First-principles data

- Ru(0001) with no preadsorbed species, band of the C-H stretch of CH bonded to two C and Ru (the lower in wavenumber of 2 such; 2 modes per cell) at the reacting site after the step aniline → NHPh* + H* (aniline dissociates at a bond to H), 1.0 nm² supercell: PBEsol (remark: not checked against measurements; the product may have lower forms) surface-normal component of the infrared intensity per cell 0.2 km/mol
- hydroxylated (111) surface of MgO with a bridging OH coverage of 13.1 nm⁻², surface O atom (bonded to H and 3 Mg, and to Hf of the adsorbate; donating 2 H bonds to O; 0.4 Å above the adsorbate-free surface's top heavy atom) beside intact adsorbed Hf(NMe2)4, surface concentration Γ = 1.09 nm⁻²: HSE06 ΔSCF on r2SCAN+rVV10 geometries (remark: its lab check passed, but had no case like this) O 1s binding energy (referenced to the vacuum level of the adsorbate-free surface, calibrated to one measured line) 533.94 eV, O 1s binding energy shift relative to the substrate peak 1.86 eV